First-principles data

When Ru(cyclo[C(CH(CH2)(CH3))CHCHC(CH3)CHCH]) adsorbed on Ru(10-15) is calculated with rev-vdW-DF2 (remark: this method missed its lab check), the E_form (ref. Ru(s), CH4(g), H2(g)) is 6.21 eV.
We ran r²SCAN+rVV10//rev-vdW-DF2 on CH3CHOH adsorbed on Mo(110) precovered with 1.8 CH2CHCHCH2 per nm² (1.12 nm² cell) (remark: the same calculation in rev-vdW-DF2 missed its lab check on clean surfaces) and found that its formation energy taking CH4(g), H2O(g) and H2(g) as reference states is 1.30 eV and its adsorption energy penalty vs. the clean surface (positive = weaker binding) is 0.27 eV.
When F occupying the oxygen site in underdense a-InGaZnO4 (ρ = 5.24 g cm⁻³) (EF = EC, μ = ½E(F2) and ½E(O2), site with original d(O–Ga) = 1.83 Å, d(O–Zn) = 1.98 Å, d(O–In) = 2.05 Å) is calculated with DFT (r2SCAN) (remark: a learned potential made the glass; not checked against measurements; one site in one model), the formation energy in charge state +1 is -0.98 eV.